| compound | system | theory | remark | result |
|---|---|---|---|---|
| adsorbate-free Si$_{0.75}$Ge$_{0.25}$(001)-(2×1) with its in-plane lattice constrained to that of Si (−1.0%) | reaction C (adatom) + Si (top layer) → C (top layer) + Si (adatom) (an adatom's exchange into the top layer), cell cross-section 2.36 nm² parallel to the surface | transition-state theory on HSE06-D3(BJ)//r²SCAN+rVV10 | not checked against measurements; one random arrangement of the alloy | log k (base 10, s⁻¹), 400 °C 5.9; log k (base 10, s⁻¹), 600 °C 7.6; log k (base 10, s⁻¹), 800 °C 8.6; log k (base 10, s⁻¹), 1000 °C 9.3 |
| Ir(MeCp)(cod) adsorbed on Ir(111) precovered with 1.2 (MeCp) per nm² | 1.61 nm² cell, cod: 1,5-cyclooctadiene | r²SCAN+rVV10//rev-vdW-DF2 | the same calculation in rev-vdW-DF2 missed its lab check on clean surfaces | adsorption energy, with more negative values meaning stronger binding -1.42 eV |